Computed values

crystal & system & functional & remark & result \\
\hline
initially bare NiSi(010), in the setting Pnma, whose b is the shortest axis, after adsorbing 3.5 Br per nm² & reaction HBr(g) → Br(surface) + 1/2 H2(g), 1.13 nm² cell & RPBE//r2SCAN+rVV10 & not checked against measurements; a rebuilt layer, which a real surface needn't reach; the starting surface has a lower form & average reaction energy from zero to this coverage -1.05 eV \\
initially unpassivated, dimerized silicon (100) in the buckled p(2×2) structure, after taking up 6.8 HBr per nm² by adsorption & reaction HBr(g) → HBr(surface, split or whole), surface unit cell of 1.18 nm² & r2SCAN+rVV10 & this method missed its lab check on metals; a rebuilt layer, which a real surface needn't reach & average reaction energy from zero to this coverage -1.93 eV; mean reaction energy between 5.1 nm⁻² and this coverage -0.69 eV \\
initially bare CoSi2(111), ending in a Si-Co-Si trilayer, after adsorbing 8.2 F per nm² & reaction F(g) → F(surface), surface unit cell of 1.10 nm² & rev-vdW-DF2//r2SCAN+rVV10 & not checked against measurements & average reaction energy from zero to this coverage -5.29 eV \\
initially bare α-quartz SiO2(0001), closed by siloxane bridges, after replacing 2.8 O per nm² by 2 Cl each & reaction O(surface) + 2 HCl(g) → 2 Cl(surface) + H2O(g), 1.44 nm² cell & rev-vdW-DF2//r2SCAN+rVV10 & not checked against measurements; a rebuilt layer, which a real surface needn't reach & average reaction energy from zero to this coverage 0.14 eV; mean reaction energy between 1.4 nm⁻² and this coverage 0.14 eV \\
hydroxylated m-HfO$_2$(001) (7.6 bridging OH nm⁻²) after exchange of 7.6 OH nm⁻² for Br & reaction OH(surface) + HBr(g) → Br(surface) + H2O(g), surface unit cell of 1.05 nm² & rev-vdW-DF2//r2SCAN+rVV10 & not checked against measurements & average reaction energy from zero to this coverage 0.21 eV; mean reaction energy between 5.7 nm⁻² and this coverage 0.58 eV \\
anatase TiO$_2$(101) after O-to-Cl exchange of 0.9 O atoms/nm² (2 Cl per O removed), starting from the clean surface & reaction O(surface) + 2 HCl(g) → 2 Cl(surface) + H2O(g), surface unit cell of 1.16 nm² & rev-vdW-DF2//r2SCAN+rVV10 & not checked against measurements & average reaction energy from zero to this coverage -0.85 eV \\
H adsorbed on clean Cu(111), coverage 1.5 nm⁻² & reaction 1/2 H2(g) → H(surface), surface unit cell of 0.66 nm² & RPBE//r2SCAN+rVV10 & r2SCAN+rVV10 missed its lab check & average reaction energy from zero to this coverage -0.06 eV \\
H/Ge(100), coverage 9.4 H nm⁻², adsorbed on the clean p(2×2) buckled-dimer reconstruction & reaction 1/2 H2(g) → H(surface), surface unit cell of 1.28 nm² & r2SCAN+rVV10 & this method missed its lab check on metals; a rebuilt layer, which a real surface needn't reach & average reaction energy from zero to this coverage -0.44 eV; mean reaction energy between 7.8 nm⁻² and this coverage -0.02 eV \\
chlorine-modified amorphous Al$_2$O$_3$ (bare starting surface, 5.4 substitutions/nm², each replacing one O with 2 Cl) & reaction O(surface) + 2 HCl(g) → 2 Cl(surface) + H2O(g), surface unit cell of 1.11 nm² & HSE06//r2SCAN+rVV10 & not checked against measurements; a rebuilt layer, which a real surface needn't reach; one patch of a glass that a learned potential made & average reaction energy from zero to this coverage -0.59 eV; mean reaction energy between 2.7 nm⁻² and this coverage 0.16 eV \\
Cl adsorbed on clean Al(110), coverage 8.9 nm⁻² & reaction 1/2 Cl2(g) → Cl(surface), surface unit cell of 0.90 nm² & rev-vdW-DF2//r2SCAN+rVV10 & r2SCAN+rVV10 missed its lab check; a rebuilt layer, which a real surface needn't reach & average reaction energy from zero to this coverage -2.30 eV; mean reaction energy between 6.7 nm⁻² and this coverage -2.32 eV \\
monolayer MoS$_2$ with 5.7 S per nm² replaced by Cl & reaction S(surface) + HCl(g) + 1/2 H2(g) → Cl(surface) + H2S(g), surface unit cell of 1.40 nm² & RPBE//r2SCAN+rVV10 & not checked against measurements; a rebuilt layer, which a real surface needn't reach & average reaction energy from zero to this coverage 1.67 eV; mean reaction energy between 2.9 nm⁻² and this coverage 1.59 eV \\
InP(110) slab, initially bare, with F surface coverage of 12.2 atoms per square nanometre & reaction HF(g) → F(surface) + 1/2 H2(g), surface unit cell of 1.47 nm² & HSE06//r2SCAN+rVV10 & r2SCAN+rVV10 missed its lab check on metals; a rebuilt layer, which a real surface needn't reach & average reaction energy from zero to this coverage -0.44 eV \\